Q: What does HSEsol give for a neutral tungsten-site vacancy (next to 4 Ge and 6 Si) in Ge1 Mo2 Si7 W2 [#99] (48-atom cell)?
A: The electronic DOS in a window of about ±0.4 eV centered on the Fermi energy is 0.113 states/eV per atom.

Task: estimate the PBEsol result for a neutral palladium-on-tin antisite in Au1 Pd2 Sn1 [#123] (32-atom cell).
Answer: electronic DOS in a window of about ±0.4 eV centered on the Fermi energy 0.429 states/eV per atom

Q: What does HSE06 give for a neutral rhodium-site vacancy (next to 1 Pd and 11 Rh) in Pd1 Rh8 [#139] (27-atom cell)?
A: The electronic DOS in a window of about ±0.4 eV centered on the Fermi energy is 0.975 states/eV per atom.

Task: estimate the MS-PBEl result for Ag8 Ba3 Ga3 [#2].
Answer: electronic DOS in a window of about ±0.4 eV centered on the Fermi energy 0.482 states/eV per atom